Task: estimate the PBEsol+SOC result for Mn_Pt in fluorite-type PtIn2 (1 in 8).
Answer: mean density of states in a window of roughly ±0.4 eV centred on EF 0.440 states/eV per atom, total spin moment per cell 3.277 μ_B, max. atomic spin moment ms 3.258 μ_B and maximum absolute local orbital moment 0.030 μ_B

Q: What does vdW-DF3-opt2 give for Sb substituting for Ta in TaO in Pm-3m (1 in 12) (remark: doubtful: the average over energy may be far from the value at the Fermi level itself, and can even change the other way)?
A: The mean density of states in a window of roughly ±0.4 eV centred on EF is 0.300 states/eV per atom.

Q: What does optB86b-vdW give for Ca2Mg3Ga in R-3m?
A: The mean density of states in a window of roughly ±0.4 eV centred on EF is 0.626 states/eV per atom.

Q: What does HSE06 give for In_Mg (next to 8 Mg and 4 Sc) in Mg5Sc4 in I4/mmm, tetragonal (10% In)?
A: The mean density of states in a window of roughly ±0.4 eV centred on EF is 0.692 states/eV per atom.

Q: What does HSE06 give for neutral Ti_Sb (next to 2 Pd and 8 Ti) in Ti10PdSb5 in C2, monoclinic (32-atom cell)?
A: The mean density of states in a window of roughly ±0.4 eV centred on EF is 0.562 states/eV per atom.

Q: What does PBEsol give for Cu_Ga in Y2GaSi2 in P4/mbm, tetragonal (1 in 6)?
A: The mean density of states in a window of roughly ±0.4 eV centred on EF is 0.346 states/eV per atom.

Task: estimate the HSE06 result for neutral Zn_i in LaScZn2 in P4/mmm, tetragonal (32-atom cell).
Answer: mean density of states in a window of roughly ±0.4 eV centred on EF 0.610 states/eV per atom

Q: What does r2SCAN give for In_Cu (site 1 of 2) in Cu3AsS4 in I-42m, tetragonal (1 in 12)?
A: The mean density of states in a window of roughly ±0.4 eV centred on EF is 0.278 states/eV per atom.

Task: estimate the PBEsol result for neutral W_Ni in WCo2Ni in P4/mmm, tetragonal (32-atom cell).
Answer: mean density of states in a window of roughly ±0.4 eV centred on EF 0.809 states/eV per atom

Q: What does HSE06+D3(BJ) give for Pd4SeS7 in P3m1, trigonal?
A: The mean density of states in a window of roughly ±0.4 eV centred on EF is 0.208 states/eV per atom.

Task: estimate the HSE06 result for Ge_Al in W5MoAl2 in P-4m2, tetragonal (1 in 8).
Answer: mean density of states in a window of roughly ±0.4 eV centred on EF 0.343 states/eV per atom

Q: What does r2SCAN give for Li substituting for Pd (5-fold site) in Ca2RhPd3Ge4 in P-4m2 (16.7% Li)?
A: The mean density of states in a window of roughly ±0.4 eV centred on EF is 0.416 states/eV per atom.

Task: estimate the r²SCAN+rVV10 result for a neutral Ni vacancy in MnRuNiAl in F-43m (32-atom cell).
Answer: mean density of states in a window of roughly ±0.4 eV centred on EF 0.591 states/eV per atom, spin polarization near the Fermi level 57.12 %, total spin moment per cell 32.44 μ_B and max. atomic spin moment ms 3.581 μ_B

Task: estimate the PBEsol result for a neutral V vacancy in V2Ir3Zn in P4/mmm (24-atom cell).
Answer: mean density of states in a window of roughly ±0.4 eV centred on EF 0.769 states/eV per atom

Task: estimate the SOGGA11 result for neutral Ta_i in Hf3TaSe8 in P-3m1, trigonal (36-atom cell).
Answer: mean density of states in a window of roughly ±0.4 eV centred on EF 0.368 states/eV per atom

Q: What does PBEsol give for neutral Co_Ga in Ti2Co2Ni2GaAl in P-4m2, tetragonal (32-atom cell)?
A: The mean density of states in a window of roughly ±0.4 eV centred on EF is 0.891 states/eV per atom, the spin polarization near the Fermi level is -10.89 %, the total spin moment per cell is 5.729 μ_B and the max. atomic spin moment ms is 1.312 μ_B.

Task: estimate the HSE06 result for neutral v_S (next to 2 Mo and 1 V) in a sheet of MoVS4 (36-atom cell).
Answer: mean density of states in a window of roughly ±0.4 eV centred on EF 0.268 states/eV per atom

Task: estimate the optB88-vdW result for Ag_Cu in Ca4Cu in Cc, monoclinic (1 in 6).
Answer: mean density of states in a window of roughly ±0.4 eV centred on EF 0.948 states/eV per atom

Q: What does LAK give for CaF2-type PtAl2?
A: The mean density of states in a window of roughly ±0.4 eV centred on EF is 0.372 states/eV per atom.

Task: estimate the BLYP result for D019 WIr3 in P63/mmc.
Answer: mean density of states in a window of roughly ±0.4 eV centred on EF 0.582 states/eV per atom

Task: estimate the r2SCAN result for neutral V_Nb (next to 4 Ge, 2 Nb, 4 Si and 2 Ti) in Ti4Nb4Si5Ge3 in Pm, monoclinic (32-atom cell).
Answer: mean density of states in a window of roughly ±0.4 eV centred on EF 0.571 states/eV per atom

Task: estimate the mBEEF result for Ca3Pt2Ge3 in P21/m.
Answer: mean density of states in a window of roughly ±0.4 eV centred on EF 0.472 states/eV per atom

Task: estimate the PBEsol result for Mn_Cr in Zr3CrAl2C2 in P3m1, trigonal (1 in 4).
Answer: mean density of states in a window of roughly ±0.4 eV centred on EF 0.507 states/eV per atom, spin polarization near the Fermi level 1.76 %, total spin moment per cell 5.518 μ_B and max. atomic spin moment ms 1.941 μ_B

Task: estimate the HSEsol+SOC result for a neutral Al vacancy (14-fold site) in IrCuAl2 in Cmme (32-atom cell).
Answer: mean density of states in a window of roughly ±0.4 eV centred on EF 0.178 states/eV per atom

Q: What does HSE06 give for O_C (next to 3 Ta and 3 Zr) in Zr2Ta2WC5 in C2/m, monoclinic (1 in 15)?
A: The mean density of states in a window of roughly ±0.4 eV centred on EF is 0.219 states/eV per atom.

Q: What does r²SCAN+rVV10 give for Zn_Al in BaPd2Al in R-3m, rhombohedral (1 in 8)?
A: The mean density of states in a window of roughly ±0.4 eV centred on EF is 0.414 states/eV per atom.

Task: estimate the PBEsol result for a neutral W-on-V antisite in VW2MoSi8 in P4/mmm (48-atom cell).
Answer: mean density of states in a window of roughly ±0.4 eV centred on EF 0.213 states/eV per atom

Task: estimate the vdW-DF-cx result for neutral V_Cu in AuAgCu2 in P4/mmm, tetragonal (32-atom cell).
Answer: mean density of states in a window of roughly ±0.4 eV centred on EF 0.272 states/eV per atom

Q: What does r²SCAN+rVV10 give for CoNiSi in Pnma, orthorhombic?
A: The mean density of states in a window of roughly ±0.4 eV centred on EF is 0.759 states/eV per atom.

Task: estimate the HSE06 result for In_Ag (6-fold site) in Zr3Ag3S8 in R-3m, rhombohedral (1 in 6).
Answer: mean density of states in a window of roughly ±0.4 eV centred on EF 0.003 states/eV per atom

Q: What does PBEsol give for Ti4CoAl3 in Cm, monoclinic?
A: The mean density of states in a window of roughly ±0.4 eV centred on EF is 0.955 states/eV per atom.

Q: What does LDA give for Sn_Bi in Sr4BiP2 in I-42d, tetragonal (12.5% Sn)?
A: The mean density of states in a window of roughly ±0.4 eV centred on EF is 0.731 states/eV per atom.